Computed values

| formula | space group | case | theory | remark | result |
|---|---|---|---|---|---|
| Mo4Nb | I4/m, tetragonal | - | r2SCAN | - | N(E) within ~0.2 eV of E_F 0.482 states/eV per atom |
| TaCo4Al5 | P4/mmm, tetragonal | (001) biaxial strain, ε = -0.5% | r2SCAN+rVV10 | - | N(E) within ~0.2 eV of E_F 0.383 states/eV per atom; E(ε) − E(0) 0.691 meV atom⁻¹; mean biaxial stress (tension positive) -1.809 GPa |
| TiTa2Mo5 | I4/mmm, tetragonal | uniaxially strained by +1.6% along [110] | HSE12 | - | N(E) within ~0.2 eV of E_F 0.555 states/eV per atom |
| WPd8 | I4/mmm, tetragonal | - | r2SCAN | - | N(E) within ~0.2 eV of E_F 0.681 states/eV per atom; Hill-averaged shear modulus G_H 73.19 GPa; modulus of elasticity (Hill average) 196.2 GPa; elastic constant C11 318.7 GPa; elastic constant C12 119.5 GPa; elastic constant C13 174.6 GPa |
| HfN | P6_3/mmc, hexagonal | - | r2SCAN | doubtful: the k-mesh, or the interpolation on it, may be too coarse | N(E) within ~0.2 eV of E_F 0.251 states/eV per atom; mean magnitude of the group velocity on the Fermi surface 5.367 10⁵ m/s |
| Co4Ga3Sn | R-3m | - | MVS | - | N(E) within ~0.2 eV of E_F 0.400 states/eV per atom; spin polarisation near the Fermi level 16.22 %; highest spin moment of any atom 0.795 μB |
| MgIrSn2 | Cmcm, orthorhombic | - | SCAN | - | N(E) within ~0.2 eV of E_F 0.257 states/eV per atom |
| AlB2-type TaB2 | P6/mmm | -1.5% uniaxial strain along [0001], other dimensions held | HSE06 | - | N(E) within ~0.2 eV of E_F 0.270 states/eV per atom; mean magnitude of the group velocity on the Fermi surface 10.72 10⁵ m/s |